DFT results

chalcopyrite CdSnSb2 by r2SCAN meta-GGA => E_form -0.09 eV per atom
Ca1 F6 Ni1 Rb2 in Fm-3m, neutral vacancy on the F sublattice, supercell of 30 atoms by r2SCAN meta-GGA => total magnetic moment per cell 5 μ_B, maximum atom-resolved spin moment 1.763 μ_B